r²SCAN predicts that a palladium interstitial in monoclinic ordered Sc0.125Al0.875N in Cm (alloy with ordered site occupancies) has a nearest-neighbour Pd–N distance, charge state +4 of 1.99 Å, a nearest-neighbour Pd–N distance, charge state +3 of 2.07 Å, a nearest-neighbour Pd–N distance, charge state +2 of 2.12 Å, a nearest-neighbour Pd–N distance, charge state +1 of 2.00 Å, a nearest-neighbour Pd–N distance, charge state 0 of 1.99 Å and a nearest-neighbour Pd–N distance, charge state -1 of 2.07 Å.